Simulation summary

DFT (PBEsol) gives a Nb_Ti⁰ center in TiSi₂NbC₄ (P3m1) (32-atom supercell, referenced to the pure elements) an E_form of 0.81 eV.
DFT (PBEsol) gives a neutral P interstitial in RhAgP2O8 (P-1) (36-atom cell, from the pure elements) (remark: doubtful) an E_form of -1.84 eV.
vdW-DF2 gives a neutral Mo vacancy (site 3 of 3) in Nb3Mo9Al4 (P-4m2) (32-atom cell, from the pure elements) (remark: doubtful: it includes the strain energy of another functional's geometry) an E_form of 1.79 eV.
DFT (PBEsol) predicts that a neutral Ni vacancy (next to 3 Ge, 5 Ni, 3 Ru and 3 Si) in Ru2Ni5Ge2Si2 (P3m1) (33-atom cell, from the pure elements) has an E_form of 1.26 eV.
BEEF-vdW gives a neutral La-on-Ag antisite in La2RhAgBi4 (P-4m2) (32-atom cell, from the pure elements) (remark: doubtful: it includes the strain energy of another functional's geometry) an E_form of -0.26 eV.
hybrid DFT (HSE06) gives a Ru_Ti⁰ center (next to 4 Mo and 4 Ru) in Ti₄MoRu₃ (P4/mmm) (32-atom supercell, referenced to the pure elements) (remark: doubtful: it includes the strain energy of another functional's geometry) an E_form of 0.65 eV.
r2SCAN+SOC gives an Au_Cu⁰ center in Pd₅Au₂Cu (Pbam) (32-atom supercell, referenced to the pure elements) (remark: doubtful: it includes the strain energy of another functional's geometry) an E_form of 0.11 eV.
hybrid DFT (HSE06) predicts that a La_Au⁰ center (4-fold site) in La₂Au₃ZnGa₄ (P-4m2) (30-atom supercell, referenced to the pure elements) (remark: doubtful: it includes the strain energy of another functional's geometry) has an E_form of 2.11 eV.
hybrid DFT (HSE06) gives a V_Sn⁰ center (4-fold site) in TiSn₂ (Fddd) (in the titanium-rich limit, using a cell of 36 atoms) (remark: doubtful: it includes the strain energy of another functional's geometry) an E_form of 1.81 eV.
DFT (r2SCAN) gives a V_Co⁰ center (next to 8 Co and 4 Ni) in MnCo₅Ni₂ (P4/mmm) (32-atom supercell, referenced to the pure elements) an E_form of 2.09 eV.
r2SCAN+rVV10 predicts that a v_O⁰ center (site 1 of 5) in Ba₂VPO₇ (Cm) (33-atom supercell, referenced to the pure elements) has an E_form of 5.22 eV.
hybrid DFT (HSE06) gives a Gaᵢ⁰ center in CaPd₂GaGe (P4/nmm) (30-atom supercell, referenced to the pure elements) (remark: doubtful: it includes the strain energy of another functional's geometry) an E_form of 1.46 eV.
MACE-MPA-0 (machine-learned potential) predicts that a Pd_Mg⁰ center (next to 2 Ca, 9 Mg and 1 Pd) in CaMg₁₁Pd (P-1) (26-atom supercell, referenced to the pure elements) has an E_form of -1.34 eV.
DFT (r2SCAN) predicts that a Pb_Te⁰ center (next to 6 Pb) in Pb₄SnZnTe₆ (P1) (36-atom supercell, referenced to the pure elements) (remark: doubtful: it includes the strain energy of another functional's geometry) has an E_form of 2.31 eV.
DFT (PBEsol) gives a V_Zr⁰ center in ZrCo₄Au (F-43m) (24-atom supercell, referenced to the pure elements) an E_form of 4.88 eV.
DFT (r2SCAN) gives a C_Ge⁰ center (site 4 of 4) in ordered Sn₀.₅Ge₃.₅C (I-4m2) (50-atom supercell, referenced to the pure elements) an E_form of 0.10 eV.
DFT (r2SCAN) predicts that a V_La⁰ center (next to 1 Pt, 3 S and 2 Se) in La₄PtSeS₂ (P2/m) (32-atom supercell, referenced to the pure elements) has an E_form of 2.93 eV.
PET-OMat-S+D3(BJ) (machine-learned potential) gives a V_Zr⁰ center in Li₂MgZrSe₄ (P2/m) (32-atom supercell, referenced to the pure elements) an E_form of 7.24 eV.
DFT (r2SCAN) predicts that a neutral Ni vacancy (site 5 of 5) in LaScNi10 (Pmmm) (24-atom cell, from the pure elements) has an E_form of 1.70 eV.
DFT (PBEsol) predicts that a Seᵢ⁰ center in Pd₂AsSe (P2₁/c) (32-atom supercell, referenced to the pure elements) has an E_form of 1.86 eV.
vdW-DF2 gives a Pd_Ni⁰ center in CoPdNiSi₆ (P3m1) (36-atom supercell, referenced to the pure elements) (remark: doubtful: it includes the strain energy of another functional's geometry) an E_form of 1.64 eV.
hybrid DFT (HSE06) predicts that a S_Pb⁰ center in PbSnSSe (P2₁/m) (32-atom supercell, referenced to the pure elements) (remark: doubtful: it includes the strain energy of another functional's geometry) has an E_form of 2.76 eV.
PET-OMat-S (machine-learned potential) predicts that a neutral U vacancy in UVC2 (Pnma) (32-atom cell, from the pure elements) has an E_form of 5.65 eV.
r2SCAN+rVV10 gives a neutral O vacancy (site 4 of 7) in Cd3Zn4O7 (Cm) (28-atom cell, from the pure elements) an E_form of 3.21 eV.